Computed values

The neutral S self-interstitial in triclinic F2NbS2 (space group #2) (30-atom cell, from the pure elements) was studied in GGA-PBEsol (remark: doubtful: it includes the strain energy of another functional's geometry), where its formation enthalpy equals 1.71 eV.
The (100) surface of Na2MgSnSe4 (space group I-4) (10.3 Å film) was studied in GGA-PBEsol, where its ionization energy equals 5.84 eV.
The (1 1 0) surface of tetragonal ordered Hf0.2Zr0.8C (space group #139) (9.3 Å film) was studied in HISS, where its density of electronic states g(E) within roughly 0.2 eV on either side of the Fermi level equals 0.082 states/eV per atom.
W substituting for Hf (13-fold site) in Hf3TaRu2 (space group P4/mmm) (1 in 12) was studied in GGA-PBEsol, where its density of electronic states g(E) within roughly 0.4 eV on either side of the Fermi level equals 0.614 states/eV per atom.
Within rMS-RPBEl, the (1 1 0) surface of cubic AuMgPdZn (space group #216) (6.6 Å film) (remark: doubtful: it includes the strain energy of another functional's geometry) is found to have a surface energy per unit area of 0.98 J/m2.
Within PET-OMat-S (machine-learned potential), the (110) surface of Sr2AuN (space group P21/m) (8.9 Å film) is found to have a surface energy per unit area of 0.66 J/m2.
Within HSE, the (11-20) surface of rhombohedral BeS2Se2Zn3 (space group #160) (7.6 Å film) is found to have a CBM depth below vacuum of 3.08 eV.
Mo at the Zr position in orthorhombic perovskite O3SrZr (space group #62) (12.5% Mo) was studied in SOGGA, where its total magnetic moment per cell equals 2.001 Bohr magnetons and its highest spin magnetic moment among all atomic sites equals 1.451 Bohr magnetons.
Se at the O position in orthorhombic O2PdRa (space group #63) (1 in 16) was studied in DD-r2SCANH, where its calculated largest Eg near the Fermi energy equals 2.793 eV and its calculated energy gap between occupied and unoccupied states equals 2.793 eV.
cubic CSb2Ti6 (space group #225) was studied in r²SCAN, where its Poisson's ratio νH in the Hill approximation equals 0.409.
Within r2SCAN+D3(BJ), the (11-20) surface of rhombohedral ordered In0.75Ga0.25As0.25Sb0.75 (space group #160) (4.5 Å film) is found to have an ionization energy of 5.10 eV.
Within r2SCAN+D3(BJ), Ca at the Rb position in orthorhombic Br5CsMgRb2 (space group #71) (1 in 8) (remark: doubtful) is found to have a substitution energy of 1.66 eV.
Ir at the vanadium position in scheelite-type O4VY (25% Ir) was studied in HSE, where its calculated largest Eg near the Fermi energy equals 1.863 eV, its calculated energy gap between occupied and unoccupied states equals 1.863 eV and its total magnetic moment per cell equals 2 Bohr magnetons. In experiments on undoped O4VY (I41/amd), the optical gap is 4.0 eV (absorption edge, approximate).
Within mBEEF, NaLiMgCoF6 (space group R3) (remark: doubtful: the cell isn't fully relaxed) is found to have a heat of formation of -3.04 eV per atom.
Within HSE, the (3 1 1) surface of beta1-Ni3Si (6.3 Å film) is found to have a density of electronic states g(E) within roughly 0.2 eV on either side of the Fermi level of 0.409 states/eV per atom.
Si at the P position in monoclinic CuH4O4P2 (space group #14) (25% Si) was studied in r2SCAN+D3(BJ), where its total magnetic moment per cell equals 1 Bohr magnetons and its highest spin magnetic moment among all atomic sites equals 0.737 Bohr magnetons.
Within HSE, trigonal CsMo2O8V (space group #147) is found to have a calculated energy gap between occupied and unoccupied states of 1.854 eV and a highest spin magnetic moment among all atomic sites of 1.790 Bohr magnetons.
The (100) surface of MnFe5Ni6 (space group C2/m) (12.2 Å film) was studied in GGA-PBEsol, where its E_vac − EF equals 5.05 eV.
A neutral Mo monovacancy (next to 8 V) in rhombohedral Mo3V4 (space group #166) (28-atom cell, V-rich) was studied in GGA-PBEsol, where its formation enthalpy equals 3.30 eV.
The (0 0 1) surface of monoclinic AuCu8Ni2 (space group #12) (5.5 Å film) was studied in r2SCAN+rVV10, where its density of electronic states g(E) within roughly 0.2 eV on either side of the Fermi level equals 0.491 states/eV per atom.
A neutral Sb-on-Pd antisite (site 2 of 5) in Sc3Pd12Sb (space group P4/mmm) (32-atom cell, from the pure elements) was studied in r²SCAN, where its formation enthalpy equals 2.21 eV.
A neutral Ti monovacancy (site 1 of 3) in orthorhombic Al8TaTi3 (space group #38) (36-atom cell, from the pure elements) was studied in MACE-MPA-0 (machine-learned potential), where its formation enthalpy equals 1.96 eV.
Within r²SCAN, tetragonal Ba4LaO5 (space group #79) is found to have a lattice constant a of 8.620 Å and a c-axis lattice parameter of 5.459 Å.
Within rev-vdW-DF2, Ca substituting for Sr in SrMgInAl2 (space group Imm2) (1 in 9) is found to have a density of electronic states g(E) within roughly 0.4 eV on either side of the Fermi level of 0.282 states/eV per atom.